DFT results

LAK ΔSCF on r2SCAN geometries gives an In atom (neighbours O at 2.10, 2.17, 2.20, 2.23, 2.24 and 2.32 Å; nearest metal Zn at 2.96 Å; 2.81 Å from the defect) at interstitial H (charge +1; as a hydroxyl; nearest metals Zn at 2.4 Å, Zn at 2.5 Å, Ga at 2.6 Å, In at 2.8 Å and Zn at 2.8 Å) in a-InGaZnO₄ model prepared by cooling at 270 K/ps (remark: not checked against measurements; a learned potential made the glass; includes a lasting rearrangement of the glass; without the cell's charged background, about 0.2 eV higher per unit of positive charge) an In 3d core-level shift (CLS) from the mean In binding energy in the pristine film of 0.21 eV.